Calculations on Gd6NiCl10 [P-1] with r²SCAN+rVV10 yield a CBM effective mass of 1.40 m_0.

Calculations on tetragonal TiNi14Sb [P4/mmm] with DFT (r2SCAN) yield a net spin moment of 0.42 Bohr magnetons per atom.

Experimentally, NbBe3 (R-3m) has a density of 4.726 g/cm³ (X-ray density). Calculations on rhombohedral NbBe3 [R-3m] with DFT (r2SCAN) yield a shear modulus of 136 GPa, a Young modulus of 317 GPa, a transverse contraction ratio of 0.17, a volumetric mass density of 4.74 g/cm³, a bulk modulus (K) of 159 GPa and a universal anisotropic index of 0.05.

With r²SCAN shifted to the HSE06 gap, we obtain for orthorhombic Ag2CrO4 [Pnma] a n (E ∥ a, λ = 589 nm) of 2.82, a real part of the refractive index for E ∥ b at 589 nm of 2.91 and a c-axis refractive index at 589 nm of 2.77.

Calculations on tetragonal Cs4BiSbCl12 [I41/amd] with hybrid DFT (HSE06) yield a computed E_gap with SO coupling of 1.29 eV.

With DFT (r2SCAN), we obtain for orthorhombic LaRuSn2 [Cmcm] a per-atom electron population of the occupied La(5d) states of 2.0, a normalized first moment of the occupied La 5d projected density of states about EF of -2.14 eV, a per-atom electron population of the occupied La(4f) states of 0.2, a normalized first moment of the occupied La 4f projected density of states about EF of -1.31 eV, a per-atom electron population of the occupied Ru(4d) states of 7.6 and a normalized first moment of the occupied Ru 4d projected density of states about EF of -1.75 eV.

With DFT (r2SCAN), we obtain for orthorhombic ZrNbCo [Fmmm] an enthalpy of formation of -0.11 eV atom⁻¹.

Calculations on rhombohedral KAg2YF6 [R3] with DFT (r2SCAN) yield a shortest Y–F distance of 2.17 Å, a shortest Ag–F distance of 2.34 Å and a shortest K–F distance of 2.57 Å.